We ran DFT (PBEsol) on SrMgSSe in R3m and found that its lowest optical phonon at the zone centre (negative if imaginary) is 118.1 cm⁻¹, its mean electronic relative permittivity is 5.762, its long-wavelength refractive index (mean over directions) is 2.400 and its birefringence (extraordinary less ordinary index) is 0.013.
We ran PET-OMat-S (machine-learned potential) on BeCd2Zn3Te6 in P3m1 and found that its lowest optical phonon at the zone centre (negative if imaginary) is 21.29 cm⁻¹.
When SrZrF6 in Fm-3m is calculated with DFT (PBEsol), the lowest optical phonon at the zone centre (negative if imaginary) is 29.75 cm⁻¹, the mean electronic relative permittivity is 1.924, the long-wavelength refractive index (mean over directions) is 1.387 and the birefringence (extraordinary less ordinary index) is 0.000.
When Ta2Si3Ge5 in R3m is calculated with PET-OMat-S (machine-learned potential), the lowest optical phonon at the zone centre (negative if imaginary) is -26.82 cm⁻¹.
We ran PET-MAD-S 1.6 (machine-learned potential) on BaN2 in C2/c (lattice fixed to that of RaN2) and found that its lowest optical phonon at the zone centre (negative if imaginary) is 56.75 cm⁻¹.
When SnZrSiGeO7 in P1 is calculated with MACE-MPA-0 (machine-learned potential), the lowest optical phonon at the zone centre (negative if imaginary) is 62.73 cm⁻¹.
We ran PET-OMAD-S (machine-learned potential) on In4N3As in Pmm2 and found that its lowest optical phonon at the zone centre (negative if imaginary) is 63.92 cm⁻¹.
We ran HSE06 hybrid DFT on Be2Sn2PAs3 in C2 and found that its lowest optical phonon at the zone centre (negative if imaginary) is 88.90 cm⁻¹.